Computed values

Within SevenNet-0 (machine-learned potential), LaFeAl2O6 (space group P4/mmm, tetragonal) (remark: not the ground state) is found to have a lowest zone-centre optic mode frequency (negative when imaginary) of -242.9 cm⁻¹. Within PBE+D3(BJ), ordered InSbSe1.5Te1.5 (space group R3m, rhombohedral) is found to have a formation energy per atom of -0.3 eV per atom. Within MACE-MPA-0 (machine-learned potential), Ag2Cu3NiSn2 (space group R3m) is found to have a mean atomic volume of 16 Å3/atom. SrSnHfZrO6 (space group R3m, rhombohedral) ((0001)-plane biaxial strain: -1.5%, cell clamped out of plane) was studied in PBE (remark: doubtful), where its electron band mass equals 0.50 m₀. CaHfCd6 (space group P4/mmm) (-1.6% uniaxial strain along [100]) was studied in PBEsol, where its lattice constant c equals 4.542 Å, its crystal density equals 8.613 g/cm³, its mean distance to the closest neighbouring atom equals 2.996 Å, its d_min(Ca–first shell) equals 3.051 Å, its longest Ca bond length in the first coordination shell equals 3.207 Å and its strain averaged over the two transverse directions equals 0.389 %. Within PBE, Pt5IrGe2Si (space group Pm, monoclinic) (remark: doubtful) is found to have a lattice parameter along the a axis of 6.472 Å and a conventional-cell β of 116.5 °. Within PBE, TaSbO5 (space group I4mm, tetragonal) is found to have a mean atomic volume of 19 Å3/atom. Within r2SCAN, SrZnOsO4 (space group I4mm) is found to have a mean atomic volume of 13 Å3/atom.